[AM05] β-TiIr in Pm-3m, under an applied pressure of 12 GPa: average DOS within approximately ±0.2 eV of the Fermi level = 1.642 states/eV per atom
[r2SCAN+D3(BJ)] tetragonal Mg5Zr4 in I4/mmm, biaxial ε∥ = +2%, (110) plane: average DOS within approximately ±0.2 eV of the Fermi level = 0.618 states/eV per atom, E_strained − E_unstrained = 4.878 meV per atom, ⟨σ∥⟩ (tension positive) = 1.693 GPa
[r2SCAN meta-GGA] Ag2CuIn2 in I4/mmm: average DOS within approximately ±0.2 eV of the Fermi level = 0.337 states/eV per atom
[HISS] orthorhombic NiPtSi2 in Pmc2_1, keeping the IrPtSi2 lattice: average DOS within approximately ±0.2 eV of the Fermi level = 0.191 states/eV per atom